Calculated properties

[r2SCAN+rVV10] monoclinic NbNiSe3 (#11): worst-axis resistivity scaling figure of merit ρ0 × λ = 81.4 ×10⁻¹⁶ Ω m²
[r2SCAN+U] tetragonal BaAcMnO4 (#107): worst-axis resistivity scaling figure of merit ρ0 × λ = 971 ×10⁻¹⁶ Ω m², charge-current spin polarization Pj = 100 %
[r²SCAN] orthorhombic CoPt3 (#47): worst-axis resistivity scaling figure of merit ρ0 × λ = 10.7 ×10⁻¹⁶ Ω m², charge-current spin polarization Pj = 13 %
[r²SCAN] W5RhIr4 (P4/mmm): worst-axis resistivity scaling figure of merit ρ0 × λ = 12.8 ×10⁻¹⁶ Ω m²
[r²SCAN] tetragonal Mg2Ni2H5 (#123): worst-axis resistivity scaling figure of merit ρ0 × λ = 32.3 ×10⁻¹⁶ Ω m²
[r²SCAN] tetragonal ZrTi2Al2 (#127): worst-axis resistivity scaling figure of merit ρ0 × λ = 38.9 ×10⁻¹⁶ Ω m²
[r²SCAN] trigonal Y2CuAgGa2 (#156): worst-axis resistivity scaling figure of merit ρ0 × λ = 26.1 ×10⁻¹⁶ Ω m²
[r²SCAN] tetragonal Pd4CuAg4 (#139): worst-axis resistivity scaling figure of merit ρ0 × λ = 12.7 ×10⁻¹⁶ Ω m²